Simulation summary

1. monoclinic In2Au3CuIr2Sc8 in Pm: r2SCAN formation energy -0.79 eV per atom